Calculated properties

| Compound | Functional | Calculated energy gap [eV] | experiment |
|---|---|---|---|
| zinc-blende BP | r²SCAN+rVV10 | 1.38 | band gap = 2.1 eV (indirect) |